At the GGA-PBEsol level, Ag2Al2Se3Te (Fmm2) shows an incompressibility of 57 GPa.

According to LDA, neutral antisite Te on the Ti sublattice (TeTi) in MoSe3TeTi (P3m1) (24 atoms/cell) has a mean density of states in a window of roughly ±0.4 eV centred on EF of 0.333 states/eV per atom.

According to GGA-PBEsol, neutral antisite Ga on the In sublattice (GaIn) (site 2 of 3) in As2GaIn2P (P1) (36-atom cell, μi = μi(pure element)) has a formation energy of -0.16 eV.

According to r²SCAN, the (001) face of rock salt uranium arsenide (film thickness 8.5 Å) (remark: doubtful: it includes the strain energy of another functional's geometry) has an E_surf of 0.79 J m⁻².

At the MACE-MPA-0 (machine-learned potential) level, CoNi2Pd (P3m1) shows a lowest optical phonon frequency at Γ (imaginary shown as negative) of 88.32 cm⁻¹.

At the r²SCAN level, Sr substituting for Ca (SrCa) in potassium calcium chloride (Cmcm) (substituted fraction x = 1/6) shows a cell parameter a of 4.090 angstrom, a b of 13.50 angstrom, a unit-cell edge length c of 10.20 angstrom, an average distance from the impurity site to the 6 nearest atoms of 2.866 angstrom and a volume change per atom of 1.883 %.

At the PET-OMat-S (machine-learned potential) level, Ag3Co3Ni2 (Cmmm) shows a VRH shear modulus G of 50.38 GPa, a Young's modulus (Voigt–Reuss–Hill average) of 135.0 GPa, a maximum zone-centre vibrational frequency of the computational cell of 242.0 cm⁻¹, a Hill-averaged Poisson ratio of 0.339, a longitudinal wave velocity of the polycrystalline aggregate of 4.661 km/s and a transverse elastic wave velocity in the polycrystal of 2.299 km/s.

According to HSE, the (311) face of L12 Fe3Ga (Pm-3m) (film thickness 4.3 Å) has a net magnetic moment μ of 2.16 μB per atom.

At the HISS level, Zr substituting for Hf (ZrHf) in CuGaHfPd (F-43m) (substituted fraction x = 1/8) shows a mean density of states in a window of roughly ±0.4 eV centred on EF of 0.252 states/eV per atom.

At the HSE level, the (100) face of Br5PRb2 (I4mm) (film thickness 15.4 Å) shows an EA of 3.02 eV.

According to r²SCAN, AsBa3O2PSe6 (P3m1) has a theoretical bandgap energy of 0.98 eV.

According to MS1, a 2D slab of BiSbSnTe4 has an EA of 4.34 eV.

According to r2SCAN+SOC, a neutral Ti monovacancy (VTi) in LaRh2Ti2 (I4/mmm) (25 atoms/cell) has a mean density of states in a window of roughly ±0.4 eV centred on EF of 0.914 states/eV per atom.

At the HSE level, the (100) face of GaIn2Zr (I4/mmm) (film thickness 4.1 Å) shows a theoretical bandgap energy of 0.00 eV.

At the r²SCAN level, the (010) face of Co2Ge2La2N (C2/m) (film thickness 5.9 Å) shows an electron work function of 3.61 eV.

At the r²SCAN level, Co2Cr2NbV3 (I4mm) (remark: doubtful) shows a volume per atom of 12.9 Å³ per atom.